DFT results

- an interstitial H2 molecule in amorphous In-Ga oxide (In:Ga = 3:1), mean over sites beside voids, Fermi level at the conduction band minimum, against H2 gas: HSE06 (remark: a learned potential made the glass; not checked against measurements) formation energy (charge 0, where H2 stays whole) 0.35 eV
- O interstitial in amorphous In-Ga-O (In:Ga = 1:2), where the defect of charge 0 is a peroxide species, first O coordinated to Ga at 1.95 Å and In at 2.20 Å, second to Ga at 2.02 Å and In at 2.17 Å, E_F at the bottom of the conduction band, with respect to 1/2 O2: HSE06 (relaxed in HSE06) (remark: a learned potential made the glass; not checked against measurements, and a related check on crystals missed; one site in one model) formation energy (charge 0) 0.31 eV, formation energy (charge -1) -0.43 eV, formation energy (charge -2) -1.81 eV
- CH3C(O)2CC(C)O* on Mo(110): optB88-vdW//rev-vdW-DF2 (remark: the same calculation in rev-vdW-DF2 missed its lab check; some starts fell apart, so it may be short-lived) formation energy (against CH4(g), H2O(g) and H2(g)) 3.60 eV
- F dopant at the O site of amorphous In-Zn-O with cation ratio In:Zn = 1:2, at an O site originally bonded to Zn at 2.02 Å, In at 2.09 Å, In at 2.13 Å, Zn at 2.22 Å, Fermi level at the conduction band minimum, against ½F2 and ½O2: r2SCAN (remark: a learned potential made the glass; not checked against measurements; one site in one model; may include the glass's own relaxation; the ion has left its site, so it's more like an interstitial near a neutral vacancy; in a larger cell the conduction band may take its electrons) formation energy (charge -1) -0.03 eV
- interstitial Cl in amorphous InGaZnO4 of low density (5.24 g/cm³), at a site where it rests at charge -1 as a chloride ion, with Cl bonded to In at 2.43 Å, Fermi level at the conduction band minimum, against ½Cl2: HSE06 (relaxed in HSE06) (remark: a learned potential made the glass; not checked against measurements; one site in one model) formation energy (charge -1) -0.91 eV
- oxygen interstitial defect in amorphous In-Ga-Zn oxide of metal composition In:Ga:Zn = 2:1:1, at a site where it rests at charge 0 as a peroxide ion, with O bonded to In at 2.25 Å, In at 2.34 Å, and O bonded to In at 2.23 Å, In at 2.29 Å, In at 2.30 Å, Fermi level at the conduction band minimum, against ½O2: HSE06 (relaxed in HSE06) (remark: a learned potential made the glass; not checked against measurements, and a related check on crystals missed; one site in one model) formation energy (charge 0) 0.81 eV, formation energy (charge -2) -0.67 eV
- O interstitial in amorphous In-Zn-O (In:Zn = 1:3), mean over 3 sites with 1 In + 3 Zn around the defect's anion, Fermi level at the conduction band minimum, against ½O2: HSE06 (remark: a learned potential made the glass; not checked against measurements, and a related check on crystals missed) formation energy (charge -2) 0.03 eV
- SiCl2F* on Si-terminated TiSi2(021) (C49 phase, cell with a < c < b): rev-vdW-DF2 (remark: this method missed its lab check) formation energy (against HF(g), SiH4(g), HCl(g) and H2(g)) -3.62 eV
- Ta((CH3)3CN)(NH2) adsorbed on N-terminated ε-TaN(10-11): rev-vdW-DF2 (remark: this method missed its lab check) formation energy (against Ta(s), CH4(g), NH3(g) and H2(g)) -0.21 eV
- SiClN(CH3)2 adsorbed on Si-terminated t-MoSi2(112): r2SCAN+rVV10//rev-vdW-DF2 (remark: the same calculation in rev-vdW-DF2 missed its lab check) formation energy (against CH4(g), NH3(g), SiH4(g), HCl(g) and H2(g)) -0.40 eV
- PH adsorbed on Ni-terminated δ-Ni2Si(100) (axes b < a < c): optB88-vdW//rev-vdW-DF2 (remark: the same calculation in rev-vdW-DF2 missed its lab check) formation energy (against PH3(g) and H2(g)) -1.15 eV
- Ti(CH3NCH2)(N(CH3)2)3 adsorbed on Al-terminated Al3Ti(110): r2SCAN+rVV10//rev-vdW-DF2 (remark: the same calculation in rev-vdW-DF2 missed its lab check) formation energy (against Ti(s), CH4(g), NH3(g) and H2(g)) 5.31 eV
- CH2CNC* on Ru(0001): rev-vdW-DF2 (remark: this method missed its lab check) formation energy (against CH4(g), NH3(g) and H2(g)) 3.73 eV
- O vacancy near the amorphous Al2O3/amorphous In3GaZn2O8 interface, 3-coordinated site (all Al) in a-Al2O3, 1.2 Å away from interface 1, E_F at the top of the a-In3GaZn2O8 valence band, μ set by molecular O2: HSE06 (remark: one site in one model; not converged with the cell's size; a lower structure may be missing; not checked against measurements) formation energy (charge +2) -1.78 eV
- O vacancy near the amorphous Al2O3/amorphous SiO2 interface, 0.1 Å from interface 2 in a-SiO2, coordinated by 1 Al and 1 Si, E_F at the a-Al2O3 VBM, chemical potential referenced to O2 molecules: HISS (remark: one site in one model; includes a wider rearrangement of the stack; not checked against measurements) formation energy (charge +1) 3.58 eV
- F dopant at the O site of amorphous In-Ga-O with cation ratio In:Ga = 2:1, O site with original O–In bond lengths of 2.08, 2.14, 2.15 and 2.40 Å, E_F at the CBM, referenced to ½F2 and ½O2: HSE06 (remark: a learned potential made the glass; not checked against measurements; one site in one model) formation energy (charge +1) -1.51 eV, formation energy (charge -1) 1.50 eV
- ZnCl adsorbed on Rh(111) precovered with 11.9 Zn per nm², 1.01 nm² cell: rev-vdW-DF2 (remark: this method missed its lab check on clean surfaces; the surface itself rearranges) formation energy (against Zn(s), HCl(g) and H2(g)) -2.44 eV, change in adsorption energy from the clean surface (positive if weaker) -0.76 eV
- an interstitial O2 molecule in amorphous In-Ga-Zn oxide (In:Ga:Zn = 5:1:6), at a site beside a void where it rests at charge 0 as a triplet O2 molecule, with O bonded to no metal, and O bonded to no metal, Fermi level at the conduction band minimum, against O2 gas: HSE06 (remark: a learned potential made the glass; not checked against measurements, and a related check on crystals missed; without dispersion; one site in one model; includes a lasting rearrangement of the glass) formation energy (charge -2) 0.18 eV
- self-trapped holes (a peroxide at charge +2) in amorphous In-Ga-Zn oxide (In:Ga:Zn = 3:1:2), on atoms within a few Å of an O site at the top of the valence band, originally bonded to Zn at 1.95 Å, Zn at 2.00 Å, In at 2.08 Å, Zn at 2.39 Å, Fermi level at the conduction band minimum, against the perfect film: r2SCAN (remark: a learned potential made the glass; not checked against measurements, and a related check on crystals missed; a single hole may be bound too weakly; one site in one model; the holes would rather be in the valence band) formation energy (charge +1) 1.10 eV
- oxygen interstitial defect in amorphous In-Ga-Zn oxide of metal composition In:Ga:Zn = 1:4:1, at a site where it rests at charge 0 as a peroxide ion, with O bonded to Ga at 1.89 Å, In at 2.11 Å, and O bonded to Ga at 1.94 Å, Zn at 2.10 Å, Fermi level at the conduction band minimum, against ½O2: DD-PBE0 (remark: a learned potential made the glass; not checked against measurements, and a related check on crystals missed; one site in one model) formation energy (charge 0) 1.06 eV, formation energy (charge -2) -2.53 eV
- CH3N(CH2)CH2O* on Cu(111): r2SCAN+rVV10//rev-vdW-DF2 (remark: the same calculation in rev-vdW-DF2 missed its lab check) formation energy (against CH4(g), NH3(g), H2O(g) and H2(g)) 3.75 eV
- Mo(CO) bound to the (001) face of β-Mo2N terminated by both molybdenum and nitrogen: optB88-vdW//rev-vdW-DF2 (remark: the same calculation in rev-vdW-DF2 missed its lab check) formation energy (against Mo(s), CH4(g), H2O(g) and H2(g)) 2.50 eV
- oxygen interstitial defect in amorphous In-Ga-Zn oxide of metal composition In:Ga:Zn = 2:3:1, where the defect of charge 0 is a peroxide species, first O coordinated to Ga at 1.89 Å and In at 2.37 Å, second to Ga at 1.94 Å and In at 2.20 Å, E_F at the bottom of the conduction band, with respect to 1/2 O2: HISS (remark: a learned potential made the glass; not checked against measurements, and a related check on crystals missed; one site in one model) formation energy (charge 0) 0.95 eV, formation energy (charge -2) -1.43 eV
- Al(C2H5)Br adsorbate on γ-phase TiAl(110) with Al termination: rev-vdW-DF2 (remark: this method missed its lab check) formation energy (against Al(s), HBr(g), CH4(g) and H2(g)) -1.09 eV
- cyclo[CCHCHCHCHCH](ads) on Co(0001): optB88-vdW//rev-vdW-DF2 (remark: the same calculation in rev-vdW-DF2 missed its lab check) formation energy (against CH4(g) and H2(g)) 5.97 eV
- CHNH bound to the Si-terminated (210) face of HfSi (unit cell with b < c < a): r2SCAN+rVV10//rev-vdW-DF2 (remark: the same calculation in rev-vdW-DF2 missed its lab check) formation energy (against CH4(g), NH3(g) and H2(g)) 1.17 eV
- interstitial Cl in amorphous In-Ga-Zn oxide (In:Ga:Zn = 4:2:3), at a site where it rests at charge -1 as a chloride ion, with Cl bonded to Zn at 2.56 Å, In at 2.60 Å, Zn at 2.82 Å, In at 2.98 Å, Fermi level at the conduction band minimum, against ½Cl2: HSE06 (remark: a learned potential made the glass; not checked against measurements; one site in one model; includes a lasting rearrangement of the glass) formation energy (charge -1) -0.20 eV
- SiHN(CH3)2 adsorbed on Si-terminated t-WSi2(112): r2SCAN+rVV10//rev-vdW-DF2 (remark: the same calculation in rev-vdW-DF2 missed its lab check; the surface itself rearranges) formation energy (against CH4(g), NH3(g), SiH4(g) and H2(g)) 0.35 eV
- CHCHO adsorbed on Ir(111): r2SCAN+rVV10//rev-vdW-DF2 (remark: the same calculation in rev-vdW-DF2 missed its lab check) formation energy (against CH4(g), H2O(g) and H2(g)) 2.10 eV
- CH3CH2CH2(ads) on Mo3Si(110) with Si termination: optB88-vdW//rev-vdW-DF2 (remark: the same calculation in rev-vdW-DF2 missed its lab check) formation energy (against CH4(g) and H2(g)) 1.22 eV
- one added water molecule (whole or as two hydroxyls) in amorphous Ga-Zn oxide (Ga:Zn = 1:2), at a site beside a void where it rests at charge 0 as two hydroxyls, with O bonded to Ga at 1.92 Å, Zn at 2.13 Å, Zn at 2.16 Å, and O bonded to Ga at 1.86 Å, Zn at 2.16 Å, Fermi level at the conduction band minimum, against water vapour: HSE06 (remark: a learned potential made the glass; not checked against measurements, and a related check on crystals missed; without dispersion; one site in one model) formation energy (charge 0) -0.80 eV
- fluorine interstitial defect in amorphous In-Ga-Zn oxide of metal composition In:Ga:Zn = 1:3:6, site occupied as fluoride at defect charge -1, F bound 1.99 Å from Ga and 2.18 Å from Zn, electron chemical potential at the CBM, ½F2 reference state: HSE06 (remark: a learned potential made the glass; not checked against measurements; one site in one model) formation energy (charge -1) -3.53 eV